First-principles data

crystal	method	result
Zn3P2 (001) grown on Si3Ge (110) [diamond structure (100)]	r²SCAN+rVV10	minimum distance across the interface d_min 2.28 Å; interface dipole (ID) -0.48 eV
Mn2Au (001) grown on AgScO2 (01-12)	r²SCAN+rVV10	minimum distance across the interface d_min 1.95 Å; interface dipole (ID) 0.58 eV
NbB2 (10-11) grown on ZnGeO3 (0001)	r²SCAN+rVV10	minimum distance across the interface d_min 2.09 Å; interface dipole (ID) 0.03 eV
RuAl (110) grown on cubic La2O3 (110)	r²SCAN+rVV10	minimum distance across the interface d_min 1.77 Å; interface dipole (ID) 2.54 eV
Cu (111) grown on BiTaO4 (110)	r²SCAN+rVV10	minimum distance across the interface d_min 1.94 Å; interface dipole (ID) 0.26 eV
Y3Ge5 (010) grown on TiO2 (100) (P4_2/mnm)	r²SCAN+rVV10	minimum distance across the interface d_min 2.16 Å; interface dipole (ID) -1.86 eV
CuAl (10-1) grown on BaMg2Sb2 (0001)	r²SCAN+rVV10	minimum distance across the interface d_min 2.55 Å; interface dipole (ID) 1.10 eV
TaSi2 (10-11) grown on Si2N2O (110)	r²SCAN+rVV10	minimum distance across the interface d_min 1.75 Å; interface dipole (ID) -0.34 eV
Im-3m Ta(111) on P-1 In4Sn3O12(001)	r²SCAN+rVV10	minimum distance across the interface d_min 1.96 Å; interface dipole (ID) -0.99 eV
tetragonal MoO2 (100) grown on monoclinic ZrO2 (110)	r²SCAN+rVV10	minimum distance across the interface d_min 1.79 Å; interface dipole (ID) 1.84 eV
Fe (111) grown on TlErS2 (0001)	r²SCAN+rVV10	minimum distance across the interface d_min 2.57 Å; interface dipole (ID) 1.01 eV
body-centered cubic W (111) grown on Ba4Sb2O (001)	r²SCAN+rVV10	minimum distance across the interface d_min 2.89 Å; interface dipole (ID) 1.81 eV
Mg3P2 (100) grown on Si3Ge (110) [diamond structure (100)]	r²SCAN+rVV10	minimum distance across the interface d_min 2.21 Å; interface dipole (ID) -0.77 eV
Ti3Ge (110) grown on CdTe (110)	r²SCAN+rVV10	minimum distance across the interface d_min 2.74 Å; interface dipole (ID) -0.52 eV
Pm-3m NbRh3(110) on F-43m BeTe(110)	r²SCAN+rVV10	minimum distance across the interface d_min 2.15 Å; interface dipole (ID) -0.58 eV
Pm-3m HfRu(110) on Pm-3m CsHgF3(110)	r²SCAN+rVV10	minimum distance across the interface d_min 2.01 Å; interface dipole (ID) -0.69 eV
NdMg2 (110) grown on ferroelectric orthorhombic HfO2 (110)	r²SCAN+rVV10	minimum distance across the interface d_min 2.02 Å; interface dipole (ID) 0.77 eV
YPd3 (100) grown on SrH2 (011)	r²SCAN+rVV10	minimum distance across the interface d_min 1.70 Å; interface dipole (ID) 2.18 eV
ZrN (100) grown on BaGeF6 (10-10)	r²SCAN+rVV10	minimum distance across the interface d_min 2.02 Å; interface dipole (ID) -1.67 eV
P63/mmc Mg(10-10) on Pna21 ZnSiN2(100)	r²SCAN+rVV10	minimum distance across the interface d_min 1.98 Å; interface dipole (ID) -0.96 eV
NiS (11-20) grown on CaCd2As2 (0001)	r²SCAN+rVV10	minimum distance across the interface d_min 2.49 Å; interface dipole (ID) 1.48 eV
Ti2O3 (01-12) grown on triclinic HfZrO4 (001) [baddeleyite (001)]	r²SCAN+rVV10	minimum distance across the interface d_min 1.97 Å; interface dipole (ID) -0.83 eV
TiW (110) [bcc (110)] grown on ZrSe3 (001)	r²SCAN+rVV10	minimum distance across the interface d_min 2.43 Å; interface dipole (ID) -0.18 eV
BaWO4 (001) grown on Au2O3 (110)	r²SCAN+rVV10	minimum distance across the interface d_min 1.97 Å; interface dipole (ID) -0.82 eV
P-3m1 TiTe2(0001) on P63mc GaN(0001)A	r²SCAN+rVV10	minimum distance across the interface d_min 1.93 Å; interface dipole (ID) 0.24 eV
Nb21S8 (100) grown on YBO3 (100)	r²SCAN+rVV10	minimum distance across the interface d_min 2.11 Å; interface dipole (ID) 1.25 eV
CoPt (001) grown on MoO3 (100)	r²SCAN+rVV10	minimum distance across the interface d_min 1.92 Å; interface dipole (ID) -2.10 eV
Er (0001) grown on AlN (0001)A	r²SCAN+rVV10	minimum distance across the interface d_min 2.23 Å; interface dipole (ID) 0.32 eV
AgCuS (010) grown on Sr3P4 (100)	r²SCAN+rVV10	minimum distance across the interface d_min 2.23 Å
AlP (100) grown on Pb2ZrTiO6 (100) [perovskite (110)]	r²SCAN+rVV10	minimum distance across the interface d_min 1.70 Å
P63/mmc Mg(0001) on Pnma Sb2S3(100)	r²SCAN+rVV10	minimum distance across the interface d_min 2.35 Å; interface dipole (ID) -0.63 eV
P63/mmc Zn(10-10) on Cmcm CaPtO3(001)	r²SCAN+rVV10	minimum distance across the interface d_min 1.95 Å